First-principles data

DD-PBE0 gives F_O in low-density a-InGaZnO4 (5.24 g/cm³) (O site originally coordinated by Ga (1.82 Å), Zn (1.90 Å) and In (2.11 Å)) (remark: a learned potential made the glass; not checked against measurements; one site in one model) a ΔE_rxn of O vacancy filling (½F2 reference, charge 0 → +1, EF = EC, negative when favored) of -3.69 eV and a ΔE_rxn of O vacancy filling (½F2 reference, charge +2 → +1, EF = EC, negative when favored) of -5.65 eV.